Simulation summary

LDA run on Fe2Pt in Fd-3m, noncoplanar tetrahedral spin state finished: net magnetization = 0.0 μB/atom
rVV10 run on C10H10Br2CdN6O2 in P-1 finished: mean atomic volume = 11 Å^3/atom
GFN1-xTB (tight binding) run on Al5As4Sb in Imm2, biaxial ε_∥ = +3.6%, (001) plane finished: strain energy E_s = 11.16 meV atom⁻¹, half-trace of the in-plane stress tensor (compression negative) = 2.038 GPa
PBEsol+DMFT run on NbMoWReSe8 in Pmm2, +1.5% biaxial strain in the (010) plane finished: largest local d moment surviving at long times in the paramagnet = 0.129 μB, maximum short-time (τ = 0) d-shell moment = 1.771 μB, m*/m_band = 1.052
PET-OMat-S (machine-learned potential) run on Ba2RhPdSn4 in Amm2 finished: G_H = 17.92 GPa, modulus of elasticity (Hill average) = 47.94 GPa, Poisson's ratio (Voigt–Reuss–Hill average) = 0.337, aggregate compressional wave velocity V_P = 3.200 km/s, transverse elastic wave velocity in the polycrystal = 1.585 km/s, θ_D from elastic constants = 174.6 K
HSE06 run on Ta2Ag9Ni in P4/mmm, on the lattice of Ta2Pt9Ni (remark: doubtful) finished: maximum local spin moment = 1.513 μB
HSE06 run on InAl5P2As4 in Cm finished: theoretical min. direct gap = 2.296 eV
TASK run on C6H4Te4 in P21/c finished: reciprocal of the direction-averaged inverse hole effective mass = 0.861 m_e
rev-vdW-DF2 run on Hf2PtS6 in R-3, at p = 2 GPa finished: mean atomic volume = 20 Å^3/atom
MS2 run on BaSrPb2Se4 in P2/m (remark: doubtful: it includes the strain energy of another functional's geometry) finished: heat of formation = -1.3 eV per atom
MACE-MPA-0 (machine-learned potential) run on Sc2SbSe in R-3m finished: G_H = 41.48 GPa, modulus of elasticity (Hill average) = 102.5 GPa, elastic stiffness constant C11 = 111.1 GPa, elastic stiffness constant C12 = 32.57 GPa, elastic stiffness constant C13 = 47.27 GPa, elastic stiffness constant C33 = 104.8 GPa
r2SCAN run on HfFe2Pd9 in P4/mmm, -1% biaxial strain in the (110) plane finished: average DOS within approximately ±0.4 eV of the Fermi level = 0.610 states/eV per atom, degree of spin polarisation around E_F = -28.42 %, maximum local spin moment = 3.543 μB
PBEsol+DMFT run on Ba2PtNiS6 in Fm-3m, at p = 2 GPa finished: largest local d moment surviving at long times in the paramagnet = 0.107 μB, maximum short-time (τ = 0) d-shell moment = 1.054 μB, m*/m_band = 1.039
SCAN+rVV10 run on Cs2Cu2HfSe4 in P1 (remark: doubtful: it includes the strain energy of another functional's geometry) finished: heat of formation = -1.0 eV per atom
PBEsol run on Sn8GePb7 in P-4, -2.4% biaxial strain in the (110) plane finished: average DOS within approximately ±0.4 eV of the Fermi level = 0.203 states/eV per atom, half-trace of the in-plane stress tensor (compression negative) = -1.443 GPa
rev-vdW-DF2 run on PtNO2F6 in Cmmm, at 6 GPa finished: mean atomic volume = 11 Å^3/atom